DFT results

triclinic Rb2InBiBr4Cl2 in No. 1 by HSE06 hybrid DFT → energy of formation -1.35 eV per atom
orthorhombic CsNaC2 in No. 57, neutral C-site vacancy (VC) (5-fold site), 32-atom cell by HSE06 hybrid DFT (remark: doubtful: a label or description may not fit the structure that was computed) → calculated widest gap near the Fermi level 1.682 eV, calculated gap between filled and empty levels 1.682 eV, net spin moment of the cell 2 μB
orthorhombic MgSiSbAs in No. 24 by HSE06 hybrid DFT → bulk modulus 55 GPa
tetragonal TaAs in No. 109, Sb-on-Ta substitution (SbTa), 1 in 18 by r2SCAN meta-GGA → substitution energy 4.55 eV
monoclinic TlAuI6 in No. 12 by MACE-MPA-0 (machine-learned potential) (remark: without LO-TO splitting) → top optical phonon 176 cm⁻¹
As2Se3, S-on-Se substitution (SSe) (3-fold site) in a sheet, 1 in 27 by HSE06 hybrid DFT (remark: doubtful: it includes the strain energy of another functional's geometry) → substitution energy 0.18 eV
orthorhombic Ti3Ru4Al in No. 47, neutral Ru-on-Al antisite defect (RuAl), 32-atom cell, from the pure elements by HSE06 hybrid DFT (remark: doubtful: it includes the strain energy of another functional's geometry) → defect formation energy 2.97 eV
hexagonal La2Rh3Zn (10-10) surface in No. 194, 4.8 Å film by r2SCAN meta-GGA → mean distance to the nearest neighbour 2.703 Å, distance between the film's outermost nuclei 3.505 Å, shortest distance between two atoms 2.573 Å
cubic AgAuSn (1 1 0) surface in No. 216, 6.8 Å film by r2SCAN meta-GGA → surface energy 0.76 J/m²
SrCuO2 in Cmcm, S substituting for O (3-fold site), 1 in 16 by HSE06 hybrid DFT (remark: doubtful: it includes the strain energy of another functional's geometry) → substitution energy 1.92 eV
monoclinic MoInO4 (0 0 1) surface in No. 14, 3.6 Å film by HSEsol → electron affinity 4.03 eV
orthorhombic BaMg2Au (0 0 1) surface in No. 63, 16.8 Å film by r2SCAN meta-GGA → surface energy 0.68 J/m²
tetragonal BaH5O3Cl in No. 129, Lu-on-Ba substitution (LuBa), 1 in 4 by MACE-MPA-0+D3(BJ) (machine-learned potential) → substitution energy 0.76 eV
La4AgAl in P4/mmm, (110) surface, 5.4 Å film by DFT (PBEsol) → density of states within about 0.2 eV of the Fermi level 1.159 states/eV per atom
tetragonal YRh2B2C (1 0 0) surface in No. 139, 5.6 Å film by r2SCAN+SOC (remark: doubtful: it includes the strain energy of another functional's geometry) → surface energy 2.09 J/m²
Pd2Au7CuSn6 in Pm by optB88-vdW → density of states within about 0.4 eV of the Fermi level 0.362 states/eV per atom
KLaTa2O6 in Fm-3m, Sr substituting for K, 1 in 4 by HSE06 hybrid DFT → substitution energy -0.31 eV
orthorhombic CrMnSb2O8 (1 0 0) surface in No. 65, 9.6 Å film by HSE06 hybrid DFT (remark: not the ground state) → largest spin moment on one atom 3.535 μB
In4Se3S, nanosheet by DFT (PBEsol) → hole mass (harmonic mean over directions) 3.908 m_e
hexagonal Pb6SeS5 in No. 189 by HSE06 hybrid DFT (remark: doubtful: the cell and its end members may not have kept one structure) → energy of mixing from PbS and PbSe in the P63/mmc structure 3.385 meV/atom
Mg5MnS6 in C2/m, neutral Mg vacancy (site 2 of 3), 36-atom cell by r2SCAN+rVV10 → calculated widest gap near the Fermi level 1.257 eV, calculated gap between filled and empty levels 0.166 eV
triclinic InAuZrTe3 in No. 2 by HSE06 hybrid DFT → calculated gap between filled and empty levels 0.027 eV
trigonal Hf2N in No. 164 by r2SCAN+SOC → energy of formation -1.37 eV per atom
rhombohedral Cd2SnSiO6 in No. 146 by HSE06 hybrid DFT → calculated widest gap near the Fermi level 3.356 eV, calculated gap between filled and empty levels 3.356 eV
hexagonal WN2 (10-11) surface in No. 181, 7.9 Å film by HISS → calculated smallest direct gap 1.651 eV
tetragonal BeAg2SnS4 in No. 82, vanadium-on-Sn substitution, 1 in 4 by LDA+U → net spin moment of the cell 1.001 μB, largest spin moment on one atom 1.261 μB
trigonal NiSiP2 in No. 156 by DFT-LDA → density of states within about 0.4 eV of the Fermi level 0.356 states/eV per atom
tetragonal Ti2WGe2 in No. 127, neutral H interstitial (H_i), 30-atom cell by DFT (PBEsol) → density of states within about 0.4 eV of the Fermi level 0.456 states/eV per atom
monoclinic Sr2Ni2As2N (0 1 0) surface in No. 12, 7.9 Å film by r2SCAN+rVV10 → work function 3.81 eV
monoclinic SnPtS3Se in No. 8, neutral S-on-Se antisite defect (SSe), 36-atom cell, from the pure elements by rVV10 → defect formation energy -0.34 eV
RhBiS2 in R-3m, Se substituting for S, 1 in 14 by r2SCAN meta-GGA → substitution energy 0.28 eV
TbVO4 in I41/amd by HISS → largest spin moment on one atom 5.915 μB